Computed values

| Crystal | Space group | Case | Functional | Remark | Defect formation energy [eV] |
|---|---|---|---|---|---|
| TaSc$_2$Ba$_3$O$_9$ | P$\bar{3}$m1, No. 164 | point defect Sc$_{\mathrm{Ba}}^{0}$ (site 1 of 2), 30-atom host supercell, chemical potentials taken from the elemental phases | TM | doubtful: it includes the strain energy of another functional's geometry | -1.30 |